{"formula": "AlGaSb2", "sg": "P-4m2, #115", "xc": "LDA", "minimum optical phonon frequency ω_min at the Γ point (imaginary modes negative) [cm-1]": 57.68}
{"formula": "rock salt ZnO", "sg": "Fm-3m, #225", "case": "(001) plane strained biaxially by +1%", "xc": "LDA", "theoretical electronic band gap [eV]": 1.01, "expt.": "unstrained ZnO (phase not stated): band gap = 3.37 eV (intrinsic ZnO)"}